First-principles data

* CaMgCu2As2 (R-3m): HSE06 hybrid DFT calculated least direct gap 0.93 eV
* silver gallium aluminum sulfide Ag2GaAlS4 (I-4): HSE06 hybrid DFT calculated least direct gap 2.71 eV
* calcium zirconium selenide CaZrSe3 (P2/m): r2SCAN meta-GGA calculated least direct gap 1.32 eV
* rhodium tantalum molybdenum oxide RhTaMoO7 (Cc): r2SCAN+rVV10 calculated least direct gap 0.79 eV
* Co3S4 (Fd-3m): r2SCAN meta-GGA calculated least direct gap 0.62 eV
* Zr3O5Se (Pmmn): HSE06 hybrid DFT calculated least direct gap 2.85 eV, calculated band gap with spin-orbit coupling 2.46 eV
* mercury tantalum oxide HgTa4O11 (Ima2): r2SCANh calculated least direct gap 4.45 eV, calculated band gap with spin-orbit coupling 4.37 eV, density 9.21 g/cm³, energy above competing phases 8 meV/atom
* CoIn2Te4 (P3m1): HSE06 hybrid DFT calculated least direct gap 0.99 eV
* manganese iron selenide MnFeSe2 (I-42d): r2SCAN meta-GGA calculated least direct gap 0.55 eV
* manganese tungsten oxide Mn6WO12 (R-3): HSE06 hybrid DFT calculated least direct gap 2.42 eV
* Ta6Hf5Ba4Li2O23 (P-3m1): HSE06 hybrid DFT calculated least direct gap 1.54 eV
* AlSnF7 (Imma): HSE06 hybrid DFT calculated least direct gap 7.41 eV